Computed values

We ran SevenNet-l3i5 (machine-learned potential) on gallium replacing aluminum (site 2 of 2) in TaCo₄Al₃ (#139) (substituted fraction x = 1/12) and found that its energy of substitution is 0.7 eV.
We ran DFT-PBEsol on iron replacing copper (next to 3 Ca and 6 Mg) in CaMgCu (#157) (substituted fraction x = 1/18) and found that its energy of substitution is 1.4 eV.
When I substituting for Te in Y4GeBi2Te (P2/m) (1 in 4) is calculated with r2SCAN+D3(BJ)-ATM+SOC (remark: doubtful: it includes the strain energy of another functional's geometry), the energy of substitution is 0.8 eV.
When phosphorus replacing boron in Nb₃Ru₅B₂ (#127) (substituted fraction x = 1/8) is calculated with DFT-r2SCAN (remark: doubtful), the energy of substitution is 0.7 eV.
When molybdenum replacing aluminum in 211 MAX phase Nb₂AlC (substituted fraction x = 1/8) is calculated with DFT-HSE06 (remark: doubtful: it includes the strain energy of another functional's geometry), the energy of substitution is 2.1 eV.
We ran DFT-r2SCAN on cadmium replacing silver in CaPt₄Ag (#216) (substituted fraction x = 1/8) and found that its energy of substitution is -0.6 eV.
When O substituting for P in Ti4N2PSb (P-6m2) (1 in 4) is calculated with DFT-r2SCAN, the energy of substitution is -1.9 eV.
We ran PET-MAD-S 1.6 (machine-learned potential) on aluminum replacing tin in Nb₄SnC₂P (#187) (substituted fraction x = 1/4) and found that its energy of substitution is -0.5 eV.
When cadmium replacing nickel in Ni₂SiO₄ (#227) (substituted fraction x = 1/8) is calculated with DFT-PBEsol, the energy of substitution is -0.2 eV.
When lead replacing bismuth in Ca₂BiSbO₆ (#146) (substituted fraction x = 1/4) is calculated with DFT-r2SCAN, the energy of substitution is 0.8 eV.
When As substituting for P (8-fold site) in Sr2HgP2 (Cmc21) (1 in 12) is calculated with DFT-HSE06, the energy of substitution is -0.2 eV.
When arsenic replacing sulfur (5-fold site) in Ba₂SiO₂S₂ (#11) (substituted fraction x = 1/8) is calculated with DFT-r2SCAN, the energy of substitution is 3.1 eV.
When cadmium replacing silver in Ti₃Ag (#129) (substituted fraction x = 1/8) is calculated with DFT-HSE06, the energy of substitution is -0.2 eV.
We ran DFT (LDA) on iodine replacing selenium (site 2 of 3) in monoclinic As₂Se₃ (substituted fraction x = 1/24) (remark: doubtful: it includes the strain energy of another functional's geometry) and found that its energy of substitution is 0.3 eV.
When tin replacing cobalt in RhCo₈S₈ (#139) (substituted fraction x = 1/16) is calculated with DFT-r2SCAN, the energy of substitution is 3.3 eV.
When In substituting for Zn in Hg3ZnTe4 (R3m) (1 in 4) is calculated with r2SCAN+rVV10 (remark: doubtful: it includes the strain energy of another functional's geometry), the energy of substitution is 0.6 eV.
When fluorine replacing oxygen (next to 2 Fe and 2 Ti) in FeTi₂O₅ (#2) (substituted fraction x = 1/20) is calculated with AM05 (remark: doubtful: it includes the strain energy of another functional's geometry), the energy of substitution is -0.3 eV.
We ran DFT-r2SCAN on B substituting for C (site 3 of 3) in Ta6C3N (R3) (1 in 12) and found that its energy of substitution is 0.4 eV.
When vanadium replacing lanthanum in rhombohedral LaAlO₃ (#167) (substituted fraction x = 1/8) is calculated with TM (remark: doubtful: it includes the strain energy of another functional's geometry), the energy of substitution is 5.5 eV.
We ran DFT-r2SCAN on antimony replacing arsenic (4-fold site) in La₂MnIr₄As₃ (#21) (substituted fraction x = 1/9) (remark: not the ground state) and found that its energy of substitution is 0.3 eV.
When phosphorus replacing carbon (site 2 of 2) in ordered Hf₀.₅Ti₃.₅CN (#25) (substituted fraction x = 1/8) is calculated with DFT-PBEsol, the energy of substitution is 0.4 eV.
When Zn substituting for Al (next to 12 Ag) in Ag7Al3 (P-1) (1 in 9) is calculated with DFT (LDA) (remark: doubtful: it includes the strain energy of another functional's geometry), the energy of substitution is 0.3 eV.
We ran AM05 on silver replacing cobalt (next to 4 Mn and 8 Ni) in MnFeCo₂Ni₄ (#123) (substituted fraction x = 1/8) (remark: doubtful: it includes the strain energy of another functional's geometry) and found that its energy of substitution is 0.7 eV.
When lithium replacing magnesium (site 1 of 3) in Mg₃MoO₆ (#146) (substituted fraction x = 1/21) is calculated with DFT-PBEsol, the energy of substitution is 3.3 eV.
When zinc replacing gold (next to 6 Au and 6 Cu) in Au₇Cu₂ (#162) (substituted fraction x = 1/21) is calculated with r2SCAN+SOC (remark: doubtful: it includes the strain energy of another functional's geometry), the energy of substitution is -0.4 eV.
We ran SevenNet-0 (machine-learned potential) on zirconium replacing titanium in Ti₂WAl (#225) (substituted fraction x = 1/16) and found that its energy of substitution is 0.5 eV.
When copper replacing tantalum in 2H-TaSe₂ (#194) (substituted fraction x = 1/8) is calculated with PET-OMat-S (machine-learned potential) (remark: doubtful: it includes the strain energy of another functional's geometry), the energy of substitution is 3.0 eV.
When phosphorus replacing sulfur in ordered Mg₀.₂₅Hg₀.₇₅S (#215) (substituted fraction x = 1/32) is calculated with DFT-r2SCAN, the energy of substitution is 2.1 eV.
When lithium replacing indium in wurtzite InP (#186) (substituted fraction x = 1/18) is calculated with DFT-r2SCAN (remark: doubtful), the energy of substitution is 1.7 eV.
We ran DFT-PBEsol on cadmium replacing silver in PtAgF₄ (#69) (substituted fraction x = 1/4) and found that its energy of substitution is -2.8 eV.
When silicon replacing germanium (site 1 of 2) in CuGe₂As₃ (#9) (substituted fraction x = 1/12) is calculated with vdW-DF-cx (remark: doubtful: it includes the strain energy of another functional's geometry), the energy of substitution is 0.0 eV.
We ran r2SCAN+rVV10 on cobalt replacing rhodium in La₃Ir₇Rh₂ (#12) (substituted fraction x = 1/6) (remark: doubtful: it includes the strain energy of another functional's geometry) and found that its energy of substitution is 0.4 eV.